Simulation summary

Calculations on VNbO<sub>4</sub> (space group Cmmm) with PET-OMat-S (machine-learned potential) yield an average volume per atom of 11.6 Å^3/atom.